First-principles data

| Formula | System | Theory | Remark | Result |
|---|---|---|---|---|
| As dangling bond (backed by two Ga and one As) with O in place of the As near the interface of Al2O3 on As-terminated GaAs(001) | 1.2 Å from interface 2 on the GaAs side, bottom As-terminated GaAs(001) surface in contact with Al2O3 | HSE06 | one site in one model; the defect moves or rebonds away from this site; this method missed its lab check | Fermi level position above the GaAs VBM where the stable charge state changes between +1 and -1 0.26 eV |
| O vacancy close to the GaAs(110)/HfO2 interface | interface 1 (upper GaAs(110) against HfO2) + 2.0 Å into a-HfO2, site with 3 bonded Hf | HSE06 | one site in one model; one charge is only metastable; the glass itself may hold the carrier; this method missed its lab check | Fermi level position above the GaAs VBM where the stable charge state changes between 0 and -1 1.51 eV; thermodynamic transition level (0/-1), energy below the conduction band edge of GaAs -0.26 eV; E(0/-1) − E_V, with E_V of amorphous HfO2 4.97 eV; E_C − E_t (0/-1, a-HfO2) 0.59 eV |